Simulation summary

[r2SCAN] amorphous In-Ga-Zn oxide (In:Ga:Zn = 1:3:6), Zn atom (bonded to 6 O; 3.48 Å from the defect) at an O vacancy (charge 0; the missing O was bonded to 2 In, 1 Ga and 1 Zn; nearest metals Zn at 1.8 Å, In at 1.8 Å, Ga at 2.3 Å, In at 2.6 Å and Zn at 3.3 Å) (remark: such values missed their lab check; a learned potential made the glass; it may ionize in a larger cell; the sign means little, as η is near 1): ⁶⁷Zn NQCC (C_Q) = -20.2 MHz, EFG asymmetry parameter η = 0.93
[r2SCAN+rVV10] O-precovered Ru(0001) (0.25 ML, hcp sites, 2×2), surface Ru atom (bonded to 9 Ru, and to O of the adsorbate; 1.2 Å below the adsorbate-free surface's top heavy atom) beside intact adsorbed H2O, coverage 0.99 per nm²: Ru-Ru bond length (min) = 2.57 Å, maximum bond distance r_max(Ru–Ru) = 2.72 Å, surface–adsorbate Ru–O bond length = 2.24 Å
[r2SCAN+rVV10] wurtzite CdS [P63mc], interstitial W (remark: the spin is unsure; a lower state may be missing): number of unpaired electrons (q = +3) = 3, number of unpaired electrons (q = +2) = 2, number of unpaired electrons (q = +1) = 3, μ_W in the PAW sphere at defect charge state q = +3 = 2.47 Bohr magnetons, μ_W in the PAW sphere at defect charge state q = +2 = 1.79 Bohr magnetons, μ_W in the PAW sphere at defect charge state q = +1 = 2.28 Bohr magnetons
[r2SCAN] low-density a-InGaZnO4 (ρ = 5.24 g/cm³), O atom (of a hydroxyl; neighbours Zn at 1.97 Å (which has 4 O), Zn at 2.17 Å (4 O), In at 2.20 Å (5 O); H at 0.970 Å; 0.97 Å from the defect) at interstitial H (charge +1; as a hydroxyl; nearest metals Zn at 2.4 Å, In at 2.6 Å, Zn at 2.6 Å, Zn at 2.8 Å and In at 2.9 Å) (remark: not checked against measurements; a learned potential made the glass; without the cell's charged background, about 0.2 eV higher per unit of positive charge; with the core hole its sign may differ): O 1s binding energy shift without final-state effects, relative to the O average in the defect-free film = 1.44 eV, initial-state chemical shift of the O 1s XPS binding energy from the same atom's defect-free value = 2.19 eV